r2SCAN+rVV10 shifted to the HSE06 gap gives BaLaSe2F in P4/nmm a calculated onset above band gap of 1.81 eV, an onset of direct absorption at 10 per μm of 3.15 eV, a direct absorption at 589 nm of 0.32 per μm and an efficiency of an ideal solar cell 0.5 μm thick by direct absorption of 10.1 %. r2SCAN+U predicts that Cs2NpO2Br4 in C2/m has a density of 4.70 g/cm³. DFT-r2SCAN predicts that Ba3Ga2Sn4 in C2/m has an absorption of a small sphere in water (400 to 700 nm) of 12 μm²/μm³ and an absorption of a small sphere in water (700 to 1350 nm) of 5.9 μm²/μm³. DFT-r2SCAN predicts that Pd6SiAs2 in P-62m has a permittivity at 633 nm (ε1) of 3.3 and a permittivity at 633 nm (ε2) of 25. DFT-r2SCAN gives CaY3Si8 in P-4m2 an interband ε2 (3 eV) of 11 and an interband ε2 (5 eV) of 8.1. DFT-r2SCAN predicts that Y2Ni6SiB in R-3m has a mean Bader basin volume (Y) of 14.8 Å³, a mean Bader basin volume (Ni) of 14.3 Å³, a mean Bader basin volume (Si) of 14.9 Å³ and a mean Bader basin volume (B) of 7.6 Å³. r2SCAN+rVV10 shifted to the HSE06 gap gives K2Na2HgSb2 in R-3m a refractive index at long wavelengths of 2.46, an electronic permittivity of 6.07, a refractive index at 589 nm of 3.04, a birefringence at long wavelengths of 0.747, a birefringence at 589 nm of 1.335 and an onset of direct absorption at 1 per μm of 1.88 eV. DFT-r2SCAN gives BaGaF5 in P2_12_12_1 a shear modulus of 26.1 GPa, a Young's modulus of 66.0 GPa, a Poisson ratio of 0.26, a density of 5.14 g/cm³, a hydrostatic bulk modulus of 43.5 GPa and a universal anisotropy index of 1.2. r2SCAN+rVV10 predicts that Gd7RuI12 in R-3 has a calculated least direct gap of 0.24 eV and a calculated band gap with spin-orbit coupling of 0.10 eV. r2SCAN+rVV10 predicts that GaAlS3 in C2/m has a calculated least direct gap of 2.29 eV. DFT-r2SCAN gives Cu3TiS4 in P-43m a states at the Fermi level of 0.87 per eV per atom. DFT-r2SCAN gives Mg2PdAl in P6_3/mmc a width of hyperbolic range of 0.51 eV and a mean interband ε2 from 800 to 2500 nm of 18. DFT-r2SCAN predicts that Sc3Zr4Al in Immm has a nearest neighbours (Zr–Al) of 2.85 Å, a nearest neighbours (Sc–Al) of 3.02 Å, a nearest neighbours (Sc–Zr) of 3.10 Å and a nearest neighbours (Zr–Zr) of 3.11 Å. DFT-r2SCAN predicts that GdNi5 in P6/mmm has a resistivity times mean free path along worst axis of 12.3 ×10⁻¹⁶ Ω m² and a spin polarisation of current of -5 %. r2SCAN+rVV10 shifted to the HSE06 gap predicts that CuH2P2O7 in C2/c has an onset of direct absorption at 1 per μm of 4.56 eV, a calculated onset above band gap of 0.02 eV, an onset of direct absorption at 10 per μm of 4.61 eV, a direct absorption at 589 nm of 0.00 per μm and an efficiency of an ideal solar cell 0.5 μm thick by direct absorption of 0.0 %. DFT-r2SCAN predicts that Ti6BAs2 in P-62m has a resistivity times mean free path along worst axis of 75.9 ×10⁻¹⁶ Ω m².